First-principles data

[r2SCAN] Cr₂CoSe₄ (C2/m): electron effective mass m* = 7.00 m_e
[r2SCAN] PbB₅O₇F₃ (Cmc2₁): electron effective mass m* = 3.30 m_e
[r2SCAN] PuPdHg₂O₆ (C2/m): electron effective mass m* = 8.00 m_e
[r2SCAN+U] Ca2TiNbO6 (P21/m): electron effective mass m* = 1.00 m_e
[r2SCAN+U] La2ZnNiO6 (R-3): electron effective mass m* = 1.20 m_e
[r2SCAN+U] VTiMg₁₄O₁₆ (P4/mmm): electron effective mass m* = 0.38 m_e
[r2SCAN] Y₂CaK₇B₁₅O₃₀ (R32): electron effective mass m* = 0.65 m_e
[r2SCAN] Cr₂MgSe₄ (Fd3̄m): electron effective mass m* = 0.69 m_e
[r2SCAN] NpF₄ (C2/c): electron effective mass m* = 25.00 m_e
[r2SCAN+rVV10] MnSr₂Te₃ (Pnma): electron effective mass m* = 0.75 m_e
[r2SCAN+rVV10] PaSc₂Rb₂Te₆ (C2/m): electron effective mass m* = 1.40 m_e
[r2SCAN+rVV10] AgAsSe₂ (R3̄): electron effective mass m* = 0.74 m_e
[r2SCAN+rVV10] PtO₂N₂ (R3̄m): electron effective mass m* = 3.80 m_e
[r2SCAN+rVV10] C₂₆H₃₂N₆NiO₈ (P1̄): electron effective mass m* = 33.00 m_e
[r2SCAN+rVV10] stannite CdAg₂GeSe₄ (I4̄2m): electron effective mass m* = 0.07 m_e
[r2SCAN] FrCuCoS2 (I-4m2): electron effective mass m* = 1.10 m_e
[r2SCAN+rVV10] InSiAs (Imm2): electron effective mass m* = 0.30 m_e
[r2SCAN+U] TaRhNiO₆ (P4₂nm): electron effective mass m* = 3.90 m_e
[r2SCAN+rVV10] RaSr4Se5 (C2/m): electron effective mass m* = 0.41 m_e
[r2SCAN] α-MoNa₂O₄: electron effective mass m* = 7.70 m_e
[r2SCAN+rVV10] C₁₂H₁₀N₂O₅ (P1̄): electron effective mass m* = 34.00 m_e
[r2SCAN] TiHf₂O₆ (P4₂/mnm): electron effective mass m* = 3.50 m_e
[r2SCAN+rVV10] In₂RaPo₄ (I422): electron effective mass m* = 0.21 m_e
[r2SCAN+rVV10] C9H12ClN3O4 (P-1): electron effective mass m* = 6.00 m_e
[r2SCAN] Ra2PuSnO6 (Fm-3m): electron effective mass m* = 3.40 m_e
[r2SCAN+U] CrLi₆O₅Br (I4̄m2): electron effective mass m* = 3.80 m_e
[r2SCAN] SnHfSrBaO₆ (F4̄3m): electron effective mass m* = 0.38 m_e
[r2SCAN] CaMg2FeH8 (P-3m1): electron effective mass m* = 0.84 m_e
[r2SCAN+rVV10] C10H8MnN6O4S2 (P-1): electron effective mass m* = 2.90 m_e
[r2SCAN+rVV10] EuK₂GeSe₅ (P2₁/c): electron effective mass m* = 0.87 m_e
[r2SCAN+U] KNiSe₂O₈ (P1̄): electron effective mass m* = 27.00 m_e
[r2SCAN+rVV10] Sr2ScO3Br (P4/nmm): electron effective mass m* = 0.59 m_e